| Compound | Space group | System | Functional | Remark | Result |
|---|---|---|---|---|---|
| CH₃CH₂I(ads) → C₂H₅(ads) + I(ads) on Mo(110) at a PF₃ precoverage of 3.6 nm⁻² | - | supercell area of 1.12 nm² | harmonic transition-state theory on optB88-vdW//rev-vdW-DF2 | the same calculation in rev-vdW-DF2 missed its lab check on clean surfaces' barriers; further bonds break past the saddle | lg(k_fwd/s⁻¹) at 200 °C 12.0; lg(k_fwd/s⁻¹) at 300 °C 12.1; lg(k_fwd/s⁻¹) at 400 °C 12.2; log10 of the backward rate constant in site⁻¹ s⁻¹ at 300 °C and unit coverages -4.1 |
| amorphous sp²-bonded BN | - | reaction B-N + HBr → B-Br + H-N of one molecule with one B-N bond, at one 1.44 Å bond picked as typical, with the attacked B bonded to 3 N, and the leaving N to 3 B at angles of 110° and 119° to the bond, with the molecule beside it, before it reacts | r2SCAN+rVV10 | the glass is a bond-switching model | B–N distance (attacked atom to leaving atom) 1.44 Å; distance between the attacked B and the Br of the molecule 4.18 Å; d(Br_molecule–H_transferred) 1.43 Å; N(leaving)–H(transferred) distance 5.58 Å |
| wurtzite AlN | P63mc | Ti on Al's site next to Y on Al's site, charge 0, spin 1/2, about Cs symmetry, nucleus: Al with 4 N at 1.88 to 1.92 Å, 2.99 Å from the atom with the most spin | r2SCAN on HSE06 geometries | - | aluminum-27 nuclear quadrupole coupling eQV_zz/h 2.70 MHz; integrated spin magnetization in the atom's Voronoi volume 0.009 electrons |
| surface reaction SiBrN(CH₃)₂_ads → SiN(CH₃)₂_ads + Br_ads on C54-type TiSi₂(131) terminated by both Si and Ti atoms (axis convention a < b < c) | - | - | rev-vdW-DF2 | an earlier saddle may be higher | breaking Si-Br bond distance at the TS 3.64 Å; ν_imag of the transition state (magnitude, slab frozen) 38 cm^-1; net charge on the adsorbate at the saddle point (Bader partitioning) -0.53 e; ZPVE correction to the forward barrier height -0.02 eV |
| alpha-quartz SiO₂ | - | B_Si–N_O center, ground-state configuration in each charge state | DFT-HSE06 | the spin is unsure; its two charges lie on unlike sites or axes; not checked against measurements | donor level (+1/0) above Ev 2.33 eV; rate of change with pressure of ET − EV for the (+1/0) level 146 meV/GPa; d[EC − ε(+1/0)]/dP -41 meV/GPa |
| zinc-blende CdTe | F-43m | vacancy of Te, in its lowest form at each charge | DFT-r2SCAN | not checked against measurements | transition level (+2/0) above Ev 0.78 eV; rate of change with pressure of ET − EV for the (+2/0) level -194 meV/GPa; d[EC − ε(+2/0)]/dP 274 meV/GPa |
| hydroxylated α-Al₂O₃(11̄02) slab bearing 4.1 terminal and 4.1 bridged OH per square nanometer of surface | - | band of the O-H stretch of hydrogen-bonded OH bonded to three Al (the 3rd highest in wavenumber of 3 such; one mode per cell) at the reacting site after the step O-H* + SiMe3(NMe2) → O-SiMe3* + HNMe2, 1.2 nm² surface cell | r2SCAN+rVV10 | such values missed their lab check in r2SCAN+rVV10; the product may have lower forms; rough for a hydrogen-bonded group | band position with Morse anharmonic correction 2464 cm^-1 |
| monoclinic HfO₂ | P2₁/c, monoclinic | F_O–Nb_Hf center, charge -1, spin 1/2, on the O site with 3 Hf at a mean 2.08 Å, about C1 symmetry, nucleus: Nb with 6 O at 2.10 to 2.28 Å and 1 F at 2.24 Å, part of the defect and with the most spin | PBEsol on HSE06 geometries | transition-metal guests' couplings missed their lab check; this charge is never the stable one; much of the isotropic part may be the PAW potential's error; the PAW potential put a test molecule's isotropic part far off; the orbital term is left out, and may be large | A_iso(⁹³Nb) -213 MHz |
| amorphous In-Zn oxide (In:Zn = 1:3) | - | O atom (bonded to 1 In and 3 Zn; 2.78 Å from the defect) at an O vacancy (charge 0; the missing O was bonded to 2 In and 1 Zn; nearest metals In at 2.0 Å, In at 2.1 Å, Zn at 2.6 Å, Zn at 2.8 Å and Zn at 3.4 Å) | DFT-r2SCAN | not checked against measurements; a learned potential made the glass; it may ionize in a larger cell; with the core hole its sign may differ | initial-state O 1s core-level binding energy shift relative to the O average in the defect-free film 0.30 eV; ΔEB(O 1s, initial state) with respect to the same site in the defect-free cell 0.19 eV |
| GaP (F-43m) with Se on 3.12% of the P sites (7.7×10²⁰ cm⁻³) | - | periodic array of neutral dopants, at the undoped r2SCAN lattice, no spin-orbit coupling | DFT-r2SCAN | the same calculation in HSE06 missed its lab check; the sampled k-points may miss some valleys | Fermi energy referenced to the VBM 2.065 eV; electron optical effective mass 0.417 m₀; bare plasma energy 1.60 eV |
| Ni₂Si | Pnma, orthorhombic | one B atom captured by the Ni monovacancy, B at V_Ni, lowest-energy of the inequivalent Ni sites, CN = 8 Ni, one Si shifted from its own sublattice to an Ni site, E_f of V_Ni included, μ_B from B₂H₆ releasing H₂, μ_Ni from pure Ni | RPBE on rescaled r2SCAN geometries | not checked against measurements | dissolution energy neglecting zero-point vibrations 2.72 eV; energy of dissolution (r2SCAN ZPVE included) 2.37 eV |
| an As vacancy with added N near the interface of Al2O3 on Ga-terminated GaAs(001) | - | 1.7 Å into the GaAs from interface 1, the upper cation-terminated (001) face of GaAs against Al2O3 | DFT-HSE06 | one site in one model; one charge is only metastable; this method missed its lab check | ε(0/-1) − E_VBM, GaAs 1.27 eV |
| H₂S-covered zinc-blende ZnS(110) (one molecule per topmost Zn, degree of dissociation into SH and H equal to 1/3) | - | band of the less bonded S-H stretch of hydrogen-bonded SH2 bonded to Zn (2 modes per cell) at the reacting site before the step S-H* + MoO2Cl2 → S-MoO2Cl* + HCl, 1.2 nm² surface cell | DFT-PBEsol | - | d_avg of the bonds involved in the stretching mode 1.393 Å |
| Rh | Fm-3m | randomly placed Ag atoms on Rh sites, 5.8 per 100 lattice sites, atoms at rest, averaged over directions | LDA + Kubo-Greenwood on PBEsol geometries | - | residual resistivity ρ0 12.8 μΩ-cm; ρ_res/c (c = defect concentration) 2.2 μΩ cm per % of sites |
| Ge(100)-(2×1), with one H on each dimer atom | - | C atom (in C9H17N2Zr; bonded to H, 2 C and Zr; one of 5 alike) of the adsorbed product of the step Ge-H* + ZrCp(NMe2)3 → Ge-Zr(C5H5)(NMe2)2* + HNMe2, coverage 0.78 per nm² | r2SCAN ΔSCF on r2SCAN+rVV10 geometries | not checked against measurements; the product may have lower forms | C 1s core-level shift (CLS) vs. C bonded to H, 2 C and Zr in gas-phase ZrCp(NMe2)3 -0.19 eV; initial-state part of the C 1s shift (relative to C bonded to H, 2 C and Zr in gaseous ZrCp(NMe2)3) 1.05 eV; final-state (screening) part of the C 1s shift (relative to C bonded to H, 2 C and Zr in gaseous ZrCp(NMe2)3) -1.24 eV |
| amorphous InGaZnO_x (In/Ga/Zn molar ratio 5/1/3) | - | mean spectrum of 48 random O atoms, pristine structure, 1 eV smearing, energy scale set by matching the ZnO peak to experiment | r2SCAN with half a core hole | not checked against measurements; a learned potential made the glass | O K-edge σ_abs at peak 1 of 2 0.91 Mb; O K-edge XAS peak cross-section (peak 2 of 2) 0.90 Mb |